First-principles data

Task: estimate the DFT-r2SCAN result for a neutral O vacancy in ZnV2O6 (space group Pbcn) (site 8d at 0.25 0.36 0.4, O-rich).
Answer: unrelaxed formation energy 4.73 eV and change of net moment 2 μB

Q: What does DFT-r2SCAN give for a neutral titanium vacancy in Mg₂Ti₃O₈ (magnesium titanium oxide) (space group P6₃mc, no. 186) (titanium-rich environment)?
A: The unrelaxed formation energy is 16.56 eV and the change of net moment is 2 μB.

Q: What does DFT-r2SCAN give for a neutral Sc vacancy in ScCo (space group Pm-3m) (Sc-rich) (remark: ends as Co on Sc's site beside a vacancy of Co)?
A: The unrelaxed formation energy is 4.39 eV and the change of net moment is 1.2 μB.

Q: What does DFT-r2SCAN give for a neutral gallium vacancy in Y₂Rh₄GaSi₃ (yttrium rhodium gallium silicide) (space group P4̄m2, no. 115) (gallium-rich environment)?
A: The unrelaxed formation energy is 1.69 eV and the change of net moment is 0.0 μB.